Simulation summary

Compound & Symmetry & Method & Average phonon frequency [cm^-1] & Debye temperature from the mean phonon frequency [K] & Largest gap in the phonon spectrum [cm^-1] & Zero-point vibrational energy [meV atom⁻¹] & Constant-volume specific heat capacity at 298 K [kJ/(kg K)] \\
\hline
FeMoSi & F-43m & r²SCAN & 280 & 537 & 0 & 52.1 & 0.355 \\